Computed values

At the r²SCAN level, AcMnCuH₆ (P6̄m2, hexagonal) shows a calculated E_g of 0.0 eV. At the GW (G0W0@r2SCAN) level, Nb2S9 (P-1) shows a calculated E_g of 2.2 eV. According to HSE06, KBaGdWO₆ (F4̄3m, cubic) has a calculated E_g of 3.9 eV. According to HSE06, Yb3SbBr3 (Pm-3m) has a calculated E_g of 1.4 eV. At the HSE06 level, In₂S (R3̄m, rhombohedral) shows a calculated E_g of 0.0 eV. According to HSE06, Ba₂CoTeO₆ (Fm3̄m, cubic) has a calculated E_g of 2.9 eV. At the r2SCAN+U+rVV10 level, NiPdCl₆ (P3̄1c, trigonal) shows a calculated E_g of 1.5 eV. At the r²SCAN level, La₃Pt₄Au₂ (C2/m, monoclinic) shows a calculated E_g of 0.0 eV. According to HSE06, C₁₄H₁₂N₂O₄S (P2₁, monoclinic) has a calculated E_g of 3.2 eV. At the r²SCAN level, HfFeGa5 (P4/mmm) shows a calculated E_g of 0.0 eV. According to HSE06, Ca3UN4 (P2/c) has a calculated E_g of 2.9 eV. According to HSE06, ScTiO₃ (R3̄, rhombohedral) has a calculated E_g of 2.3 eV.